Experimentally, unstrained CoNi3 (Fm-3m) has a saturation moment per atom of 0.9 μB (extrapolated to 0 K and infinite field, magnetic induction). We ran LDA on CoNi3 [R-3m] (+3% biaxial strain in the (0001) plane) and found that its magnetic moment per atom is 0.82 μB/atom.
Experimentally, unstrained CrTe (P63/mmc) has a saturation moment per atom of 1.25 μB. We ran LDA on NiAs-type chromium(II) telluride ((0001) biaxial strain, ε = -2%) and found that its magnetic moment per atom is 1.71 μB/atom.
When cobalt monoaluminide [No. 221] (lattice parameters set to IrAl values) is calculated with GGA-PBEsol, the magnetic moment per atom is 0.00 μB/atom.
In the lab, CrO2 (P42/mnm) shows a saturation moment per atom of 0.67 μB (approximate). We ran HSEsol on rutile CrO2 [P42/mnm] (started as rutile) and found that its magnetic moment per atom is 0.67 μB/atom.
We ran PBE+U on Ni6SnO8 [No. 9] and found that its magnetic moment per atom is 0.00 μB/atom.
When AgCrSSe [No. 160] (ε = +1.5% along [0001], all other strain components zero) is calculated with LDA, the magnetic moment per atom is 0.75 μB/atom.
When a 2D sheet of V2O2ClBr (biaxially strained in plane by +2.4%) is calculated with GGA-PBEsol, the magnetic moment per atom is 0.67 μB/atom.
We ran GGA-PBE on KNaNiF4 [Fmm2] (-1.5% biaxial strain in the (001) plane) and found that its magnetic moment per atom is 0.00 μB/atom.
When MnCoPd [No. 156] is calculated with GGA-PBE, the magnetic moment per atom is 1.79 μB/atom.
When Bi2RuFeO6 [R3] is calculated with TPSS, the magnetic moment per atom is 0.40 μB/atom.
When FeNi2Hg3 [No. 227] is calculated with GGA-PBE, the magnetic moment per atom is 0.66 μB/atom.
We ran GGA-PBEsol on GdScTe2 [R-3m] (-0.8% uniaxial strain along [1-100]) and found that its magnetic moment per atom is 1.69 μB/atom.
When melilite-type Sr2MnGe2O7 is calculated with r²SCAN, the magnetic moment per atom is 0.00 μB/atom.
Experimentally, Ni (fcc, Fm-3m) has a saturation moment per atom of 0.6 μB. We ran LDA on hcp Ni [P63/mmc] and found that its magnetic moment per atom is 0.61 μB/atom.
When copper cobalt tin sulphide [No. 42] (under uniaxial strain of +3% in the [010] direction) is calculated with PBE0, the magnetic moment per atom is 0.00 μB/atom.
When CoNiCu2 [No. 156] ((0001) biaxial strain, ε = -1.6%) is calculated with GGA-PBEsol, the magnetic moment per atom is 0.45 μB/atom.